DFT results

| Compound | Symmetry | System | Functional | Remark | Result |
|---|---|---|---|---|---|
| the gas-phase reaction Si(vinyl)F3 → SiHF3 + C2H2 | - | - | r2SCAN-D4//PBE0-D3(BJ) | not checked against measurements | ΔH_298K for the reaction 201.8 kJ mol⁻¹ |
| ring-opening reaction of cyclo[CCCH₂CH₂CCCH₂CH]* to adsorbed CCH₂CH₂CCCH₂CHC over Ru(0001) | - | - | rev-vdW-DF2 | - | C···C distance in the TS, breaking bond 1.92 Å; imaginary frequency of the transition state (magnitude, rigid slab) 363 cm^-1; net charge on the adsorbate at the saddle point (Bader partitioning) -1.15 e; ZPE(TS) − ZPE(reactant state) -0.04 eV |
| CH₃CH(CH₃)CH₃ adsorbed on the Hf/N-terminated HfN(100) surface | - | - | rev-vdW-DF2 | the program warned about an electronic state | change in zero-point energy upon adsorption 0.01 eV; net Bader charge of the adsorbate -0.09 e; ΔΦ upon adsorption (1 adsorbate per 1.03 nm²) -0.36 eV; highest adsorbate normal-mode frequency (harmonic approximation) 3006 cm^-1 |
| amorphous InGaZnO4 with 6.9 OH per nm² | - | reaction O-H* + O-Hf(NMe2)3* → (O)2Hf(NMe2)2* + HNMe2 (later ligand exchange; following O-H* + Hf(NMe2)4 → O-Hf(NMe2)3* + HNMe2; the grafted Hf is bonded to one O and one OH of the surface), 1.16 nm² cell | RPBE//r2SCAN+rVV10 | not checked against measurements; may be largely strain; one patch of a glass that a learned potential made; other bonds change too | reaction energy including product desorption -0.73 eV; ΔE(ads. products), pre-desorption reaction energy -0.94 eV; product desorption energy 0.20 eV |
| Ni | Fm3̄m, #225 | Cl trapped at a vacancy, FM state, Cl 12-fold coordinated to Ni | r2SCAN on rescaled RPBE geometries | not checked against measurements; this functional tends to overestimate metals' moments | Eb of interstitial Cl to the vacancy (no ZPE, Eb > 0 for attraction) 4.18 eV; Cl–vacancy binding energy (relative to interstitial Cl, positive for attraction, including RPBE zero-point energy) 4.23 eV |
| first intermediate in the aqueous cleavage of the Si-O bond of Si(OSiH3)2Cl-OSiH3 (a cluster model of SiO2) by HF with H3O⁺ | - | 3 further explicit waters, etchant at 1 mol/L, its parts already together, associative path; at this point: adduct | B3LYP-D4/C-PCM | - | Si-O bond distance (bond to the leaving group) 1.731 Å; internuclear separation R(Si–F) of the new bond 1.617 Å; ∠(new ligand–central atom–leaving group) 94 deg |
| Pt₂Si (211) | I4/mmm, #139 | outer planes as cut: Pt/Si/Pt/Pt at depths of 0.0/0.4/0.8/1.7 Å, axes: 4.0 × 4.0 × 6.0 Å | optB88-vdW//rev-vdW-DF2 | not checked against measurements | surface formation energy 1.86 J/m^2 |
| decomposition of adsorbed CH₄ to adsorbed CH₃ and adsorbed H on silicon-terminated TiSi(210) (indexed with b < c < a) | - | - | harmonic transition-state theory on RPBE//rev-vdW-DF2 | - | log10 of the reverse rate constant in s⁻¹ at 300 °C, per site at unit coverages 9.3; base-10 logarithm of the reactive sticking coefficient at 300 °C -13.6 |
| clean TiN (100) facet | - | RuO4 adsorbed on a full inhibitor layer of 1,2,4-triazole (bound by triazole → C2H2N3* + ½ H2; 5.6 per nm²), in-plane cell area 1.78 nm², pressure of the gas 10 Pa | transition-state theory on rev-vdW-DF2//r2SCAN+rVV10 | not checked against measurements; with estimated vibrations | log₁₀ of the equilibrium fractional surface coverage of the undissociated molecule at 250 °C, reactions excluded -8.4 |
| an isolated pair of neutral P and Zr atoms | - | lowest electronic state found, spin-unrestricted | scalar-relativistic r2SCAN | - | expectation value of the S² operator with the atoms 0.2 Å apart 0.75; expectation value of the S² operator with the atoms 0.25 Å apart 0.75; expectation value of the S² operator with the atoms 0.3 Å apart 0.75; expectation value of the S² operator with the atoms 0.35 Å apart 0.75; expectation value of the S² operator with the atoms 0.4 Å apart 0.75; expectation value of the S² operator with the atoms 0.45 Å apart 0.75 |
| a-Al₂O₃ with a surface OH coverage of 7.2 per nm² | - | reaction SnCl4 → SnCl3* + Cl*, in-plane cell area 1.11 nm² | ωB97M-V//r2SCAN+rVV10 | not checked against measurements; one patch of a glass that a learned potential made; other bonds change too; the slab has a lower form | reaction energy to the adsorbed products, relative to the separated reactants -1.16 eV |
| gas-phase reaction HfI4 + Si(NH2)3 → HfI3 + SiI(NH2)3 | - | second reactant: a molecular model of a K centre, which is a threefold Si with an unpaired electron; surface modeled: silicon nitride | transition-state theory with Eckart tunneling on PBE0-D3(BJ)//ωB97X-D3(BJ) | not checked against measurements; in ωB97M-V at 300 °C it's limited by collisions, so only an upper bound; the pair has a much lower bound form, so the molecule may stay on the site instead; another of the model's groups binds in the highest saddle, which may lie too low; overstated, as the saddle lies below the reactants; the pair may be trapped as a complex; strong spin-orbit coupling is left out | base-10 logarithm of the limiting high-pressure rate constant k∞ in cm³ molecule⁻¹ s⁻¹ at 100 °C -10.6; base-10 logarithm of the limiting high-pressure rate constant k∞ in cm³ molecule⁻¹ s⁻¹ at 200 °C -10.2; base-10 logarithm of the limiting high-pressure rate constant k∞ in cm³ molecule⁻¹ s⁻¹ at 300 °C -9.9; base-10 logarithm of the limiting high-pressure rate constant k∞ in cm³ molecule⁻¹ s⁻¹ at 400 °C -9.8 |
| periodic bulk crystal of ZnF₂ | P42/mnm | etch reaction ZnF2(s) + 2 HNMe2(g) → Zn(NMe2)2(g) + 2 HF(g) | ωB97M-V//r2SCAN+rVV10 | only r2SCAN+rVV10 has a lab check's verdict | net reaction energy per atom removed 3.99 eV |
| orthorhombic Mo₂C | - | - | rev-vdW-DF2 | not checked against measurements | formation free energy at 200 °C including harmonic vibrational contributions -0.191 eV/atom; formation free energy at 300 °C including harmonic vibrational contributions -0.192 eV/atom; formation free energy at 400 °C including harmonic vibrational contributions -0.194 eV/atom |
| Cu3Au-type PtCu₃ | - | - | TASK | not checked against measurements | SF, summed over both spins 35.1 Å⁻²; ⟨vF⟩ 9.04 ×10⁵ m/s; DOS at EF 0.369 states/(eV atom) |
| TiC | Fm3̄m, #225 | vacancy-mediated migration of Si, substitutional on the C site, paired with a C vacancy, chemical potentials limited by the elemental phases or spontaneous vacancy formation, competing compounds neglected | optB86b-vdW on r2SCAN geometries | the same calculation in r2SCAN missed its lab check; diffusion in real samples may be far faster | activation energy of diffusion with equilibrium vacancies, Ti-rich 2.16 eV; activation energy of diffusion with equilibrium vacancies, C-rich 3.02 eV |
| the gas-phase dissociative electron attachment e⁻ + AlH(OEt) → AlH⁻ + OEt | - | - | B2GP-PLYP-D3(BJ)//ωB97X-D3(BJ) | not checked against measurements; a structure keeps a stray imaginary mode | thermodynamic threshold energy at 0 K 3.38 eV |
| diamond cubic Si | - | interstitial F adjacent to substitutional Au, charge 0, spin 1, about Cs symmetry, nucleus: Si with 4 Si at 2.35 to 2.37 Å, 3.83 Å from the atom with the most spin, mean of 2 alike | r2SCAN on HSE06 geometries | the ground state is unsure | net spin within the atom's Voronoi cell 0.010 electrons |
| planar-constrained hexagonal h-GaN with 8.33% of the cations replaced by Lu | - | pinned to the wurtzite polymorph's (0001) surface mesh, biaxial in-plane strain of +3%, cation disorder from a single Ga₄₄Lu₄N₄₈ SQS | DFT (LDA) | not checked against measurements | cell parameter a 3.291 Å; c 4.734 Å |
| Fe | Im3̄m, #229 | tensile loading in the [100] direction, uniaxial stress state | DFT-PBEsol | - | lowest phonon frequency at 16.2% tensile strain (small-supercell wavevectors, translational modes excluded, negative if imaginary) 3.32 THz |
| MoSi2 | I4/mmm | Ga on Si's site | RPBE | not checked against measurements | formation energy relative to the most stable Ga site in the extreme Mo-rich limit, where a native defect has zero formation energy 0.00 eV; formation energy relative to the most stable Ga site in the extreme Si-rich limit, where a native defect has zero formation energy 0.81 eV; ΔEf relative to the most stable Ga site (midpoint chemical potentials) 0.00 eV |
| a-SiO₂ with a surface OH coverage of 4.1 per nm² | - | reaction O-H* + Mo(PhEt)2 → O-Mo(PhEt)(PhEt·H)* (Mo(PhEt)2 = bis(ethylbenzene)molybdenum) at a full inhibitor layer of butylphosphonic acid (bound by BuPO3H2 + OH* → PC4H10O3* + H2O; 3.4 per nm²), less one molecule per cell,, in-plane cell area 1.45 nm² | optB88-vdW//r2SCAN+rVV10 | not checked against measurements; a spectator ligand has slipped on or left its metal; an unconfirmed saddle; one patch of a glass that a learned potential made; the slab has a lower form | energy of the transition state with respect to the separated reactants 1.55 eV; surface reaction barrier starting from the adsorbed state 2.75 eV; inhibitor-induced shift in transition-state energy (inhibited minus uninhibited surface, each at its best site) 2.05 eV |
| Hf₀.₂₅Zr₀.₇₅O₂:Ce (Pca2₁, Ce on 3.12% of cation sites) | - | σ = 0, single SQS configuration, Zr₂₄Hf₇CeO₆₄ | r2SCAN+rVV10 | - | cell volume per cation 33.95 Å^3; mean anion polar displacement (fluorite reference) 0.285 Å |
| the reaction CCHCHCC* → CHCC* + CHC* on Mo(111) | - | - | harmonic transition-state theory on rev-vdW-DF2 | this method missed its lab check on barriers; a much lower path may exist | log10 of the forward rate constant in s⁻¹ at 200 °C 2.0; log10 of the forward rate constant in s⁻¹ at 300 °C 4.1; log10 of the forward rate constant in s⁻¹ at 400 °C 5.5; log10 of the reverse rate constant in s⁻¹ at 300 °C, per site at unit coverages -0.6 |
| TaN | P6̄m2, #187 | neutral missing Ta atom, chemical potentials bounded by the elemental phases or spontaneous vacancy formation, competing compounds not considered | DFT-r2SCAN | not checked against measurements | formation energy under Ta-rich conditions 3.66 eV; formation energy under N-rich conditions 1.00 eV |
| [Ir(NH₃)₄(H₂O)₂]4+ (solvent: water) | - | S = 1/2 state in an octahedral environment | B3LYP-D4/C-PCM with no outer waters | - | bond length r(O-H) at the H bearing the most positive charge 0.978 Å; ZPVE 558.5 kJ mol⁻¹; CN_Ir 6 |
| Cu₂O(100) with a bridging OH density of 5.6 nm⁻², as a model of the native oxide on Cu | - | reaction [C6H6N]* + HfCl4 → Cl* + [C6H6N]HfCl3 at a full inhibitor layer of aniline (bound by aniline + OH* → C6H6N* + H2O; 4.2 per nm²), less one molecule per cell,, in-plane cell area 1.43 nm², pressure of the gas 10 Pa | transition-state theory on rev-vdW-DF2//r2SCAN+rVV10 | not checked against measurements; a surface atom is drawn up, over an unknown barrier; from a constrained structure, not a true saddle; the products lie above the transition state; with estimated vibrations | log10 of the first-order rate constant for reaction of the adsorbed species, in s⁻¹, at 250 °C 3.0 |
| the reaction cyclo[C(CH2CH3)CH2CH2CH2CH]* → cyclo[C(CH2CH3)CH2CH2CHCH]* + H* on Ni/Si-terminated NiSi(111) | - | - | r2SCAN+rVV10//rev-vdW-DF2 | the same calculation in rev-vdW-DF2 missed its lab check | ETS − EIS, with the adsorbed reactant as initial state 1.28 eV; saddle-point energy with respect to the gaseous reactant -0.56 eV |
| W (110), bare | - | reaction MoCl5 → MoCl4* + Cl* at a full inhibitor layer of pyrrole (bound by pyrrole → C4H4N* + ½ H2; 4.7 per nm²), in-plane cell area 1.48 nm², pressure of the gas 10 Pa | transition-state theory on optB88-vdW//r2SCAN+rVV10 | not checked against measurements; each molecule is taken to wait as the bound ion; from a constrained structure, not a true saddle; the adsorbed precursor is ionized, so this holds only at about one per cell; the product can fall back, so it assumes a further step that takes 1 s; the top may be a constrained point on the way into the layer; with estimated vibrations | log₁₀ of the net reaction rate per surface site (s⁻¹) at 250 °C, side reactions ignored -11.5; log₁₀ of the net reaction rate per surface site (s⁻¹) at 400 °C, side reactions ignored -9.1; log₁₀ of the net reaction rate per surface site (s⁻¹) at 550 °C, side reactions ignored -9.0 |
| alpha-GaN | - | missing Ga atom adjacent to a B-for-Ga substitution, net spin moment: 3 μB for charge 0, 2 μB for charge -1, metastable defect configuration for charge -1 | DD-r2SCAN | the spin is unsure; the carrier changes its orbital on the way; from an extrapolated curve; such barriers missed their lab check, and real ones can be far lower | classical electron capture barrier at charge 0 from the configuration coordinate diagram 0.78 eV |
| 4H-SiC | P6₃mc, #186 | interstitial W, 4H polytype, charge +1, spin 1/2, about C3v symmetry, nucleus: Si with 4 C at 1.88 to 1.89 Å, 3.67 Å from the atom with the most spin, mean of 3 alike | DD-PBE0 on HSE06 geometries | the isotropic part lacks core polarization | ²⁹Si isotropic hyperfine coupling constant -14.2 MHz; ²⁹Si anisotropic hyperfine parameter b (with A∥ = a + 2b) -1.23 MHz |
| anatase-phase TiO₂ in which hafnium replaces 1 of the titanium atoms in 8 formula units | - | P4̄2m film in (101) orientation, strained 0% along both in-plane directions | r2SCAN+rVV10 | not checked against measurements | O contribution to the valence band maximum 0.97; Ti character of the CBM 0.97 |